[PBEsol] Ta₂CoO₆ (C2/m), -0.8% biaxial strain in the (001) plane: longest Ta–X distance (X = first-shell neighbor) = 2.302 Å, (001) out-of-plane strain = 0.759 %
[PET-OMat-S+D3(BJ) (machine-learned potential)] K₃Sb (Fm3̄m), at 2 GPa (remark: without LO-TO splitting): highest phonon wavenumber at q = 0 (without LO–TO splitting) = 138 1/cm
[LDA] ordered Sr₀.₅Ca₀.₅O (R3̄m): Debye temperature from elastic constants = 539.7 K
[r²SCAN] Al₄RhCo₃ (Im3̄m): average volume per atom = 11.8 Å^3/atom